the gas-phase dissociative ionization e⁻ + InMePh → InPh + CH3⁺ + 2 e⁻ was studied in B2GP-PLYP-D3(BJ)//ωB97X-D3(BJ) (remark: not checked against measurements), where its thermochemical threshold at 0 K equals 10.72 eV. the gas-phase dissociative ionization e⁻ + Co(CO)(NO)(CNMe) → Co(CO)(CNMe) + NO⁺ + 2 e⁻ (CNMe: methyl isocyanide) was studied in B2GP-PLYP-D3(BJ)//ωB97X-D3(BJ) (remark: not checked against measurements; the double hybrid and the other functionals disagree; spin-contaminated), where its thermochemical threshold at 0 K equals 9.95 eV. the electron-attachment-induced cleavage of vapor-phase PbF2 into neutral PbF and the atomic fluorine anion was studied in PBE0-D3(BJ)//ωB97X-D3(BJ) (remark: not checked against measurements), where its thermochemical threshold at 0 K equals 1.11 eV. Within ωB97M-V//ωB97X-D3(BJ), the reaction AlH3(CO)(g) + e⁻ → AlH2(CO)⁺(g) + H(g) + 2e⁻ (remark: not checked against measurements) is found to have a thermochemical threshold at 0 K of 10.08 eV. Within B2GP-PLYP-D3(BJ)//ωB97X-D3(BJ), the gas-phase ion-pair formation e⁻ + SiF2ClI → SiF2Cl⁺ + I⁻ + e⁻ (remark: not checked against measurements) is found to have a thermochemical threshold at 0 K of 8.89 eV. Within CCSD(T)//ωB97X-D3(BJ), the gas-phase dissociative ionization e⁻ + InCl(OMe) → In(OMe) + Cl⁺ + 2 e⁻ (remark: not checked against measurements) is found to have a thermochemical threshold at 0 K of 14.82 eV. the gas-phase ion-pair formation e⁻ + GaH(PH3) → Ga(PH3)⁺ + H⁻ + e⁻ was studied in r2SCAN-D4//ωB97X-D3(BJ) (remark: not checked against measurements), where its thermochemical threshold at 0 K equals 7.58 eV. Within B2GP-PLYP-D3(BJ)//ωB97X-D3(BJ), the gas-phase dissociative ionization e⁻ + GaCl2(SMe) → GaCl(SMe) + Cl⁺ + 2 e⁻ (remark: not checked against measurements) is found to have a thermochemical threshold at 0 K of 17.09 eV. the Cl⁻ + NCl⁺ ion-pair channel of gas-phase NCl2 under electron impact was studied in PBE0-D3(BJ)//ωB97X-D3(BJ) (remark: not checked against measurements), where its thermochemical threshold at 0 K equals 9.48 eV. the gas-phase ion-pair formation e⁻ + SiH(OEt) → SiH⁻ + OEt⁺ (rearranged) + e⁻ was studied in ωB97M-V//ωB97X-D3(BJ) (remark: not checked against measurements), where its thermochemical threshold at 0 K equals 9.80 eV. the gas-phase dissociative electron attachment e⁻ + SeOF4 → SeOF3⁻ + F was studied in ωB97M-V//ωB97X-D3(BJ) (remark: not checked against measurements), where its thermochemical threshold at 0 K equals -2.12 eV. Within PBE0-D3(BJ)//ωB97X-D3(BJ), the gas-phase electron-impact dissociative ionization In(OAc)2 + e⁻ → OAc⁺ (rearranged) + In(OAc) + 2e⁻ (remark: not checked against measurements) is found to have a thermochemical threshold at 0 K of 9.86 eV. the gas-phase dissociative ionization e⁻ + CrS → Cr + S⁺ + 2 e⁻ was studied in PBE0-D3(BJ)//ωB97X-D3(BJ) (remark: not checked against measurements), where its thermochemical threshold at 0 K equals 13.48 eV. the CH2Cl⁻ + Br dissociation channel of electron attachment to an isolated CH2ClBr molecule was studied in r2SCAN-D4//ωB97X-D3(BJ) (remark: not checked against measurements), where its thermochemical threshold at 0 K equals 2.13 eV. the gas-phase dissociative electron attachment e⁻ + Ta(NH2) → Ta + NH2⁻ was studied in r2SCAN-D4//ωB97X-D3(BJ) (remark: not checked against measurements; an atom's spin-orbit lowering may be too small), where its thermochemical threshold at 0 K equals 3.59 eV. Within CCSD(T)//ωB97X-D3(BJ), the gas-phase dissociative electron attachment e⁻ + CH2=NH → CH2⁻ + NH (parent molecule: methanimine) (remark: not checked against measurements) is found to have a thermochemical threshold at 0 K of 6.04 eV.